{"compound": "Co3OsGa", "space_group": "Cm", "method": "PBEsol", "mean distance from Os to its 12 nearest neighbours [Å]": 2.529, "mean distance from Co to its 12 nearest neighbours [Å]": 2.528}